Calculated properties

A Sn_Ge center in PdNiGe (space group P4/nmm) (substitution level 1/8) was studied in r2SCAN+SOC, where its density of states within about 0.4 eV of the Fermi level equals 0.224 states/eV per atom.